Within r2SCAN+D3(BJ)-ATM, GaAgSO5 [C2/c] is found to have a hole mass (harmonic mean over directions) of 3.534 m_e. Within HSE06, ordered AlP0.5Sb0.5 [P3m1] (+3% uniaxial strain along [11-20], other dimensions held) is found to have a calculated smallest direct gap of 0.707 eV. Within r²SCAN, Al3N2As [Cm] is found to have a volume of 13.9 Å³ per atom. ZrTiPd intermetallic [P4/nmm] (-1.6% biaxial strain in the (001) plane) was studied in EAM (force field) (remark: doubtful: it relaxed to a cell whose proportions differ from the given one's by over 8%), where its lowest optical phonon at the zone centre (negative if imaginary) equals 86.47 cm⁻¹. SnSiO4 [C2221] was studied in r²SCAN, where its electron effective mass equals 0.54 electron masses. Sr2Ga2Al [Immm] was studied in HSE12s (remark: without LO-TO splitting), where its highest zone-center phonon equals 343 cm⁻¹. ordered Sc0.5Ga0.5N [C2/m] (on the lattice of ScInN2) was studied in DD-RSH-CAM, where its calculated smallest direct gap equals 1.992 eV. Within PBEsol, NiZn2Al6 intermetallic [P-62m] is found to have a density of states within about 0.2 eV of the Fermi level of 0.301 states/eV per atom.